Calculated properties

thermal ALD of Ti5Si3 on Si/Ti-terminated Ti5Si3(0001) from Ti(N(CH3)2)2Cl2, then Si3H8, doses: 10 Pa for 2 s then 100 Pa for 10 s, with 5 s purges by a mean-field microkinetic model on optB88-vdW//rev-vdW-DF2 (worse than guessing on published processes) (remark: this model missed its lab check; growth from the precursor alone may be false; the model has no sink for the precursor's carbon, so any that stays limits growth; no growth of Ti5Si3, with solid SiC favoured; that may be false, as this functional puts deposition too far uphill; the precursor alone deposits more if its residues can form a compound) => net Si gain per ALD cycle at a substrate temperature of 400 °C 0.00 atoms/nm², net Ti gain per ALD cycle at a substrate temperature of 400 °C 0.00 atoms/nm²
thermal ALD of TiSi2 on Si/Ti-terminated C54-TiSi2(131) (axes a < b < c) from TiCpCl3, then SiHCl3, then H2, doses: 10 Pa for 2 s then 100 Pa for 10 s then 100 Pa for 10 s, with 5 s purges by a mean-field microkinetic model on RPBE//rev-vdW-DF2 (worse than guessing on published processes) (remark: this model missed its lab check; the model has no sink for the precursor's carbon, so any that stays limits growth; some by-products' volatility is assumed; no growth of TiSi2, with solid SiC favoured; that may be false, as this functional puts deposition too far uphill) => net Si gain per ALD cycle at a substrate temperature of 300 °C 0.00 atoms/nm², net Ti gain per ALD cycle at a substrate temperature of 300 °C 0.00 atoms/nm²
thermal ALD of TiSi on Si-terminated TiSi(210) (axes b < c < a) from Ti(N(CH3)2)3Cp, then Si3H8, doses: 10 Pa for 2 s then 100 Pa for 10 s, with 5 s purges by a mean-field microkinetic model on rev-vdW-DF2 (worse than guessing on published processes) (remark: this model missed its lab check; the model has no sink for the precursor's carbon, so any that stays limits growth; no growth of TiSi, with solid SiC favoured; that may be false, as this functional puts deposition too far uphill) => net Si gain per ALD cycle at a substrate temperature of 100 °C 0.00 atoms/nm², net Ti gain per ALD cycle at a substrate temperature of 100 °C 0.00 atoms/nm², net Si gain per ALD cycle at a substrate temperature of 200 °C 0.00 atoms/nm², net Ti gain per ALD cycle at a substrate temperature of 200 °C 0.00 atoms/nm², net Si gain per ALD cycle at a substrate temperature of 300 °C 0.00 atoms/nm², net Ti gain per ALD cycle at a substrate temperature of 300 °C 0.00 atoms/nm²